GeSc4Se7 [P-3m1]
functional: HSE12s
computed lowest direct bandgap: 1.915 eV

C<sub>6</sub>Br<sub>4</sub>O<sub>6</sub>Ru<sub>2</sub> [C2/m]
functional: r²SCAN+rVV10
computed lowest direct bandgap: 2.605 eV

Ni<sub>2</sub>CuIn<sub>4</sub> [R-3m]
functional: AM05
volume: 18.5 A^3/atom

Mg<sub>2</sub>ZnAs<sub>2</sub> [Ibam]
functional: HSE12s
computed bandgap energy: 0.24 eV

Cs<sub>2</sub>RbTl<sub>3</sub>I<sub>6</sub> [C2/m], -1.2% (001) biaxial strain
functional: r²SCAN
elastic strain energy: 0.552 meV/atom
half-trace of the in-plane stress tensor (compression negative): -0.142 GPa

BaMg2Hg3O6 [C2/m]
functional: MACE-MPA-0 (machine-learned potential)
G<sub>VRH</sub>: 25.10 GPa
Young's modulus (Voigt–Reuss–Hill average): 67.07 GPa
isotropic Poisson ratio (VRH): 0.336
longitudinal acoustic velocity (polycrystalline average): 3.744 km/s
transverse elastic wave velocity in the polycrystal: 1.861 km/s
Debye temperature (elastic): 242.4 K

CrAu<sub>4</sub>Mg<sub>3</sub> [I4/mmm]
functional: SevenNet-l3i5 (machine-learned potential)
remark: not the ground state; doubtful: it relaxed to a cell whose proportions differ from the given one's by over 8%
minimum optical phonon frequency ω<sub>min</sub> at the Γ point (imaginary modes negative): 37.24 cm⁻¹

chalcopyrite CdSiAs2 [I-42d], at 2 GPa
functional: PBEsol0
computed lowest direct bandgap: 2.204 eV
experiment: CdSiAs2 (chalcopyrite, I-42d) at ambient pressure: band gap 1.51 eV